Formula & Symmetry & Case & Method & Remark & Result \\
\hline
the aqueous cleavage of the Si-N bond of SiF3-NHSiH3 (a cluster model of silicon nitride) by NH2O⁻ & - & 3 further explicit waters, etchant at 1 mol/L, associative path & r2SCAN-D4/SMD//B3LYP-D4 & this method missed its lab check & ΔGRC relative to isolated reactants (T = 25 °C) -1.3 kJ/mol; relative Gibbs energy of TS1 (Si-N bond forming and H transfer, 25 °C, separated reactants taken as zero) 14.8 kJ/mol; relative Gibbs energy of intermediate 1 (adduct, 25 °C, separated reactants = 0) -44.7 kJ/mol; Gibbs energy of the second transition state relative to the separated reactants (Si-O forms and Si-N breaks, 25 °C) -16.2 kJ/mol; relative Gibbs energy of the adduct INT2 (25 °C, separated reactants as zero) -68.1 kJ/mol; Gibbs free energy of TS3 (Si-O bond formation) relative to the separated reactants at 25 °C -26.7 kJ/mol \\
reaction Ta(N(CH3)2)2* + H* → Ta(N(CH3)2)* + HN(CH3)2* on Al-terminated Al3Ta(110) & - & - & harmonic transition-state theory on optB88-vdW//rev-vdW-DF2 & the same calculation in rev-vdW-DF2 missed its lab check on barriers; the saddle is only one stage's, and another may be higher; DFT didn't follow the whole path & log10(kf/s⁻¹) at 200 °C, per site at unit coverages -0.6; log10(kf/s⁻¹) at 300 °C, per site at unit coverages 2.0; log10(kf/s⁻¹) at 400 °C, per site at unit coverages 3.9; base-10 logarithm of the per-site reverse rate constant in s⁻¹ at 300 °C and unit coverages 5.9 \\
RhCl(PF₃)₂ adsorbed on C₂H₅-precovered Rh(111) with 5.1 C₂H₅ per nm² & - & cell cross-section 1.57 nm^2 & optB88-vdW//rev-vdW-DF2 & the same calculation in rev-vdW-DF2 missed its lab check on clean surfaces; it may split as it lands & change in adsorption energy relative to the clean surface (positive = weaker binding) 1.46 eV \\
Si on Mo sites at the (211) twin boundary in C11b MoSi₂ & - & one antisite atom per 0.85 nm² & RPBE & not checked against measurements & Rice-Wang Δ(2γ_int) per antisite atom, negative if embrittling, with the antisite atom at its most stable site on either fracture surface -2.02 eV \\
the reaction Al(acac)(CH3)2* → Al(acac)(CH3)* + CH3* on Mo(321) & - & acac: acetylacetonate & rev-vdW-DF2 & this method puts whole depositions too far uphill & ΔEr (each adsorbed species calculated separately) -0.45 eV \\
gas-phase reaction CH3N(CH3)CH2CH2NCH2 → CH3N(CH3)CH2CH2 + CH2N & - & - & RPBE//PBE0-D3(BJ) & not checked against measurements & 298 K enthalpy of reaction 258.6 kJ/mol \\
Si(001)-(2×1) with SB steps having rebonded edges and H passivation away from the reaction site & - & reaction Si2H6(g) → Si2H5* + H* (dissociative adsorption; Si2H5 goes to the Ge atom and H to the Si atom) at two neighbouring rebonded atoms at a step's foot (bare Si and bare Ge), periodic surface cell, 4.73 nm² & transition-state theory on RPBE//r2SCAN+rVV10 & r2SCAN+rVV10 missed its lab check on barriers & log₁₀ of the rate of crossing the barrier from the gas, per free site, in s⁻¹, at p = 1 Torr and T = 400 °C 1.6; log₁₀ of the rate of crossing the barrier from the gas, per free site, in s⁻¹, at p = 1 Torr and T = 600 °C 1.7; log₁₀ of the rate of crossing the barrier from the gas, per free site, in s⁻¹, at p = 1 Torr and T = 800 °C 1.8; log₁₀ of the rate of crossing the barrier from the gas, per free site, in s⁻¹, at p = 1 Torr and T = 1000 °C 1.9 \\
HfCl₄ adsorbate on hydroxylated rutile SnO₂(110) with surface densities of 4.7 nm⁻² terminal OH and 4.7 nm⁻² bridging OH & - & not dissociated, surface concentration 0.78E14 cm-2 & RPBE-D3//r2SCAN+rVV10 & not checked against measurements; depends on the slab's thickness & adsorption energy E_ads (negative = exothermic) -1.28 eV \\
the reaction Ru(dmpd)2* → Ru(CH3C(CH)CHC(CH2)CH3)(dmpd)* + H* on Ru(10-15) & - & dmpd: 2,4-dimethylpentadienyl & optB88-vdW//rev-vdW-DF2 & this method puts whole depositions too far uphill & ΔEr (each adsorbed species calculated separately) -1.55 eV \\
amorphous 3:1:2 indium-gallium-zinc oxide & - & Zn atom (bonded to 4 O; 2.28 Å from the defect) at an O vacancy (charge 0; the missing O was bonded to 2 In and 2 Zn; nearest metals Zn at 1.7 Å, In at 2.0 Å, Zn at 2.3 Å, In at 2.5 Å and In at 3.2 Å) & LAK on r2SCAN geometries & such values missed their lab check; a learned potential made the glass; it may ionize in a larger cell & ⁶⁷Zn quadrupolar coupling constant C_Q 27.5 MHz \\
RP-phase Sr₂TiO₄ & - & (001)-oriented film under -2% biaxial strain, space group I4/mmm, axes of the ideal Ruddlesden-Popper cell with a ≤ b & PBEsol on r2SCAN+rVV10 geometries & this method missed its lab check & optical dielectric constant along the a axis 5.20; ε∞ (E ∥ b) 5.20; clamped-ion dielectric constant in the c direction 4.79 \\
amorphous In-Ga-Zn oxide (In:Ga:Zn = 1:1:2) & - & Zn atom (neighbours O at 1.97, 2.01, 2.01 and 2.05 Å; H at 1.76 Å; nearest metal Zn at 2.97 Å; 1.76 Å from the defect) at interstitial H (charge 0; as H on metal; nearest metals Zn at 1.8 Å, Zn at 2.4 Å, Zn at 2.4 Å, Zn at 2.7 Å and Zn at 3.1 Å) & r2SCAN & a learned potential made the glass; this form is never the stable one in HSE06 & site-projected s spin magnetisation (PAW sphere) -0.013 electrons; p-orbital spin population in the atom's PAW sphere 0.000 electrons; d spin density integrated over the atom's PAW sphere 0.075 electrons \\
Ti_2 cluster on graphene & - & most stable configuration found, no reaction with the surface & PBEsol & the same calculation in r2SCAN+rVV10 missed its lab check & binding energy per atom relative to isolated adatoms (positive = bound) 1.04 eV; detachment energy of one atom to an isolated adatom 2.08 eV; ΔE per atom relative to bulk metal 2.68 eV; per-atom atomization energy of the supported cluster, to free atoms and the bare surface 3.14 eV \\
α-cristobalite SiO2(101) with 4.9 single silanols per nm² & - & C atom (in C7H9O2Si; bonded to 2 C and Si) of the adsorbed product of the step O-SiPh(OMe)2* + H2O → O-SiPh(OH)(OMe)* + MeOH (earlier: SiPh(OMe)3 binds at O-H and loses OMe as MeOH), coverage 0.61 per nm² & r2SCAN ΔSCF on r2SCAN+rVV10 geometries & not checked against measurements; the product may have lower forms & core-level C 1s binding-energy shift (relative to C bonded to 2 C and Si in gaseous SiPh(OMe)3) 0.12 eV; initial-state part of the C 1s shift (relative to C bonded to 2 C and Si in gaseous SiPh(OMe)3) 0.61 eV; final-state (screening) part of the C 1s shift (relative to C bonded to 2 C and Si in gaseous SiPh(OMe)3) -0.49 eV \\
monoclinic HfO₂ & - & N substitutional on O next to interstitial H, O site, CN = 4 (Hf), d_avg = 2.20 Å, M = 1 μB (q = -1), 0 μB (q = -2), metastable at q = -1 & DD-r2SCAN & one charge is never the lowest (negative U); the pair isn't bound at some charges; the host also self-traps holes; such values missed their lab check & PL band width W(0 K) for hole capture by the -2 state 0.57 eV \\
sapphire (Al₂O₃) & - & Fe substitutional on Al, charge 0, spin 5/2, about C3 symmetry, nucleus: O with 3 Al at 1.84 to 1.97 Å and 1 Fe at 1.92 Å, 1.92 Å from the atom with the most spin, mean of 3 alike & DD-PBE0 on HSE06 geometries & - & isotropic hyperfine parameter a for ¹⁷O -11.8 MHz; uniaxial hyperfine constant b of the oxygen-17 nucleus (A∥ = a + 2b) -2.59 MHz; ¹⁷O quadrupole coupling constant 2.17 MHz; site spin magnetisation (Voronoi-cell integration) 0.122 electrons \\
gas-phase ion-pair formation e⁻ + Ru(CO)3(tBu-dad) → Ru(CO)3⁻ + tBu-dad⁺ + e⁻ & - & tBu-dad: 1,4-di-tert-butyl-1,4-diazabutadiene & PBE0-D3(BJ)//ωB97X-D3(BJ) & not checked against measurements & thermochemical onset at 0 K 9.06 eV \\
the gas-phase reaction Mg(acac)2 → Mg(acac) + acac & - & acac: acetylacetonato & ωB97M(2)//PBE0-D3(BJ) & not checked against measurements & bond dissociation enthalpy at 298 K 515.2 kJ/mol \\
gaseous SiF2(NCO) & - & name: difluoro(isocyanato)silicon & PBE0-D3(BJ)//ωB97X-D3(BJ) & not checked against measurements & vertical ionisation energy (VIE) 9.85 eV; adiabatic IE 8.37 eV; vertical EA 1.58 eV; adiabatic electron affinity 2.45 eV; anion vertical electron detachment energy (VEDE) 3.34 eV \\
clean Si(111)-2×2 with adatoms & - & band of the rock of SiH3 bonded to Si (4 modes per cell) at the reacting site after the step Si2H6(g) → SiH3* + SiH3* (at an adatom and the nearest rest atom (bare Si and bare Si)), supercell cross-section 1.5 nm² & rev-vdW-DF2 & not checked against measurements; the product may have lower forms & IIR per cell (E ⊥ surface) 0.1 km/mol \\
HfF₄(100) + 1 HfF₄ unit & - & reaction Hf(CH3)2* + 2 F* → HfF2(CH3)2(g) at the added Hf atom (originally bonded to 6 F), 1.52 nm^2 surface supercell & rev-vdW-DF2//r2SCAN+rVV10 & not checked against measurements & E_des of the etch product 1.11 eV \\
gas-phase ion-pair dissociation e⁻ + MoHCl₄ → MoCl₄⁺ + H⁻ + e⁻ & - & - & ωB97M-V//ωB97X-D3(BJ) & not checked against measurements & thermochemical onset at 0 K 9.45 eV \\
attack by H₃PO₄(aq) on the SiON model cluster Si(OSiH₃)₂(OH)-NHSiH₃ with rupture of the Si–N bond & - & 3 extra explicit H2O, [etchant] = 1 M, associative pathway & ωB97M-V/C-PCM//B3LYP-D4 & this method missed its lab check & ΔGRC relative to isolated reactants (T = 25 °C) 28.9 kJ/mol; activation free energy from the separated reactants to the first transition state (Si–O bond formation) at 25 °C 42.8 kJ/mol; Gibbs free energy change for forming the intermediate adduct from the separated reactants at 25 °C 13.7 kJ/mol; Gibbs energy of the Si–N cleavage transition state (TS2) at 25 °C measured from the reactants at infinite separation 15.5 kJ/mol; G_rel of the product complex (25 °C, reference: infinitely separated reactants) -26.0 kJ/mol \\
beta-N₄Si₃ & P6₃/m, #176 & Ce substitutional on Si & HSE06 & less sure for a partly filled d or f shell; a charge may not be stable; the carriers may be the host's own; the host's gap may be too narrow; not checked against measurements & transition level ε(3-/1-) measured from the VBM 5.69 eV; transition level ε(3-/1-) measured down from the CBM 0.08 eV \\